First-principles data

| formula | symmetry | system | method | result |
|---|---|---|---|---|
| MgSnN2 | Pna21 | temperature: 300, grain: 1 | Boltzmann equation in the hybrid HSE06 | average lattice thermal conductivity at 300 K from the Boltzmann transport equation (HSE06) 46.67 W/(m·K); smallest eigenvalue of κ_lat (HSE06, phonon BTE, T = 300 K) 44.82 W/(m·K); κL anisotropy (max/min) at 300 K from the HSE06 phonon BTE 1.09; average phonon linewidth as a percentage of frequency at 300 K from a BTE calculation at the HSE06 level 0.36 %; off-diagonal share of the lattice thermal conductivity at 300 K in an HSE06 BTE calculation 0.20 %; average lattice thermal conductivity at 300 K for a grain size of 1 nm (BTE, HSE06) 0.859 W/(m·K) |
| NdAgHg | P-6m2 | - | r²SCAN+rVV10 | bulk modulus B0 71 GPa |
| NbI2Cl2 | Immm | temperature: 300 | HSE06+D3 | phonon thermal conductivity along c at 300 K from Boltzmann transport calculations with the HSE06 hybrid functional 1.00 W/(m·K) |
| Mg2CdS3 | P-3m1 | - | HSE06 hybrid DFT | calculated minimum direct band gap 3.45 eV; calculated band gap with SOC 2.72 eV |
| niningerite (MgS) | - | (100) facet | r²SCAN+rVV10 | surface energy 0.63 J m-2 |
| Ba2Sn3O8 | C2/m | - | r2SCAN meta-GGA | max. principal κL (300 K, BTE, r2SCAN) 8.08 W/(m·K) |
| Mo2TeSe3 | Pbcm | - | r²SCAN+rVV10 | magnetic moment per atom 0.00 Bohr magnetons per atom |
| InZrS2 | P-3m1 | - | r2SCAN meta-GGA | shear modulus G 12 GPa; Young's modulus of elasticity 33 GPa |
| Ag2GaTe3 | Cc | (021) surface | r²SCAN+rVV10 | surface energy 0.40 J m-2 |
| La3Au2N | Cmcm | wavelength: 633, thickness: 10 | PBEsol, from the optical spectrum | plasma frequency of the Drude term 2.63 eV |
| Sc2BC2 | I4/mmm | - | r2SCAN meta-GGA | density 3.49 g/cm3; energy relative to competing phases -20 meV/atom; DOS at EF 0.34 per eV per atom |
| Ni6ZnSb | P-6m2 | (11-20) facet | r2SCAN meta-GGA | surface energy 1.68 J m-2 |